Simulation summary

crystal; case; theory; remark; Rh-C bond length in the transition state (breaking bond) [angstrom]; imaginary frequency of the transition state (magnitude, rigid slab) [1/cm]; net adsorbate charge at the transition state from Bader analysis [e]; ZPE correction to the forward barrier [eV]
reaction Rh(C2H4)2(acac)* → Rh(C2H4)(acac)* + C2H4* on Rh(111) precovered with 6.4 CH3 per nm²; 1.57 nm² cell, acac: acetylacetonate; rev-vdW-DF2; "a lower path may have been missed; DFT didn't follow the whole path"; 2.12; 333; -0.18; -0.09